DFT results

Within r2SCAN+U, Ba4Co3NbO12 [P1] is found to have a gap slope with pressure of -23.3 meV/GPa, a calculated gap slope with log volume of 3.07 eV, a calculated least direct gap slope with log volume of 2.74 eV, a log moment slope with log volume of 2.64 and a hydrostatic bulk modulus of 132 GPa.
Within r2SCAN, Mg2ZnSe2S [Cmc2_1] is found to have a gap slope with pressure of 80.5 meV/GPa, a calculated gap slope with log volume of -4.64 eV, a calculated least direct gap slope with log volume of -4.64 eV and a hydrostatic bulk modulus of 57.6 GPa.